Simulation summary

Cr2RhCo (Fm-3m, No. 225) / PET-OMat-S (machine-learned potential) / bulk modulus: 227 GPa
PtPdSiGe (Pc, No. 7), 2 + 2 superlattice / PET-OMAD-S (machine-learned potential) / bulk modulus: 156 GPa
FeNiSeTe (P-6m2, No. 187), 2 + 2 superlattice / PET-OMat-S (machine-learned potential) / bulk modulus: 73 GPa
Co6NiPd (Pmm2, No. 25), 1 + 1 superlattice / EAM (force field) / bulk modulus: 180 GPa
Fe2CoNiB4 (Pm, No. 6), 1 + 1 superlattice / SevenNet-0 (machine-learned potential) / bulk modulus: 257 GPa
PtAg2Au2 (P2/c, No. 13), 2 + 2 superlattice / PET-OMat-S (machine-learned potential) / bulk modulus: 132 GPa
3R-MoSSe / LDA / bulk modulus: 62 GPa
TiMo2RuCN (Pmm2, No. 25), 2 + 2 superlattice / PET-OMAD-S (machine-learned potential) / bulk modulus: 245 GPa
WSeS (P-3m1), 4 + 4 superlattice / GFN1-xTB (tight binding) / bulk modulus: 59 GPa
MnCrRhCo (P4/nmm, No. 129), 1 + 1 superlattice / PET-OMat-S (machine-learned potential) / bulk modulus: 189 GPa
MnFeCoNi2 (Pc, No. 7), 2 + 2 superlattice / MEAM (force field) / bulk modulus: 181 GPa
Cu2ScGaO4 (P-3m1), 1 + 1 superlattice / SevenNet-l3i5 (machine-learned potential) / bulk modulus: 145 GPa
NiPdAgSn (P4/mmm), 2 + 2 superlattice / SevenNet-l3i5 (machine-learned potential) (remark: doubtful: it relaxed to a cell whose proportions differ from the given one's by over 8%) / bulk modulus: 130 GPa
In2Al2As2BiSb (Pmm2, No. 25), 1 + 1 superlattice / PET-OMAD-S (machine-learned potential) / bulk modulus: 50 GPa
NbWRe (Cmmm, No. 65), 1 + 1 superlattice / MACE-MPA-0 (machine-learned potential) / bulk modulus: 355 GPa
TaSiC2 (I-42d, No. 122) / PET-OMAD-S (machine-learned potential) / bulk modulus: 210 GPa
In2Ga2SSe3 (P3m1, No. 156) / PET-OMat-S+D3(BJ) (machine-learned potential) / bulk modulus: 29 GPa
Ba2TiRuO6 (P4/mmm, No. 123) / SevenNet-0 (machine-learned potential) / bulk modulus: 150 GPa
BaSrF4 (P4/mmm), 1 + 1 superlattice / PET-MAD-S 1.6+D3(BJ) (machine-learned potential) / bulk modulus: 67 GPa
Hf2TiSnC2O2 (Pm, No. 6), 1 + 1 superlattice / SevenNet-0 (machine-learned potential) / bulk modulus: 105 GPa
Ga4P2AsSb (Cm, No. 8) / PET-OMAD-S (machine-learned potential) / bulk modulus: 66 GPa
L10 NiPd, 1 + 1 superlattice / PET-OMat-S (machine-learned potential) / bulk modulus: 175 GPa
Ni3SeS (R32, No. 155), 2 + 2 superlattice / PET-OMat-S (machine-learned potential) / bulk modulus: 115 GPa
Hf2MoWN4 (P-6m2, No. 187), 1 + 1 superlattice / PET-MAD-S 1.6 (machine-learned potential) / bulk modulus: 259 GPa
FeCoPtNi (Pmmm, No. 47) / EAM (force field) / bulk modulus: 185 GPa
Ru4Ir2CoNi (Pmmn, No. 59), 2 + 2 superlattice / MACE-MPA-0 (machine-learned potential) / bulk modulus: 312 GPa
Co2AgPd (P-6m2), 1 + 1 superlattice / PET-OMat-S (machine-learned potential) / bulk modulus: 143 GPa
CuAu-ordered InGaSb2 (P-4m2, No. 115), 1 + 1 superlattice / PET-OMat-S (machine-learned potential) / bulk modulus: 39 GPa
AgCuAl (I4mm) / MACE-MPA-0 (machine-learned potential) / bulk modulus: 98 GPa
Pd2GeSi (Pmc2_1, No. 26) / PET-MAD-S 1.6 (machine-learned potential) / bulk modulus: 133 GPa
Zr3CN (R3m, No. 160) / PET-OMat-S (machine-learned potential) / bulk modulus: 162 GPa
In2AlGaAs2Bi2 (Pmm2), 1 + 1 superlattice / PET-MAD-S 1.6 (machine-learned potential) / bulk modulus: 48 GPa